{"formula": "baddeleyite-type hafnium oxide", "case": "interstitial O complexed with a Nb substitutional on Hf, charge -2, spin 1/2, about C1 symmetry, nucleus: O with 2 Hf at 2.02 to 2.10 Å and 1 Nb at 2.05 Å, 2.05 Å from the atom with the most spin", "xc": "r2SCAN on HSE06 geometries", "remark": "in a test radical the isotropic part was over 25% off the all-electron value", "isotropic ¹⁷O hyperfine coupling a [MHz]": -0.52, "axial ¹⁷O hyperfine coupling b (A∥ = a + 2b) [MHz]": -4.22}
{"formula": "corundum (alumina)", "case": "Ga substitutional on Al complexed with a Ga substitutional on Al, charge +1, spin 1/2, about C1 symmetry, nucleus: O with 4 Al at 1.89 to 2.08 Å, 2.42 Å from the atom with the most spin", "xc": "r2SCAN on HSE06 geometries", "remark": "in a test radical the isotropic part was over 25% off the all-electron value", "isotropic ¹⁷O hyperfine coupling a [MHz]": -39.1, "axial ¹⁷O hyperfine coupling b (A∥ = a + 2b) [MHz]": -41.3}
{"formula": "baddeleyite (zirconia)", "case": "Ta substitutional on Zr complexed with a Ge substitutional on Zr, charge 0, spin 1/2, about C1 symmetry, nucleus: O with 3 Zr at 2.09 to 2.18 Å, 2.54 Å from the atom with the most spin", "xc": "DD-PBE0 on HSE06 geometries", "remark": "this charge is never the stable one", "isotropic ¹⁷O hyperfine coupling a [MHz]": -36.7, "axial ¹⁷O hyperfine coupling b (A∥ = a + 2b) [MHz]": -5.53, "quadrupole coupling eQVzz/h of ¹⁷O [MHz]": -1.20, "net spin on the atom (in its Voronoi cell) [electrons]": 0.047}
{"formula": "HfZrO4", "sg": "Pc", "case": "Y on Hf's site, polar orthorhombic phase, Hf and Zr in alternate (001) planes, charge +1, spin 1, about C1 symmetry, nucleus: O with 2 Zr at 2.11 to 2.16 Å, 1 O at 2.29 Å and 1 Y at 2.35 Å, 4.38 Å from the atom with the most spin", "xc": "HSE06", "remark": "a lower, rearranged state exists; the defect's images may have set the spin's place", "isotropic ¹⁷O hyperfine coupling a [MHz]": -28.1, "axial ¹⁷O hyperfine coupling b (A∥ = a + 2b) [MHz]": -43.1, "quadrupole coupling eQVzz/h of ¹⁷O [MHz]": -9.09, "field-gradient asymmetry η": 0.11, "net spin on the atom (in its Voronoi cell) [electrons]": 0.548, "net s spin on the atom (in its PAW sphere) [electrons]": 0.011}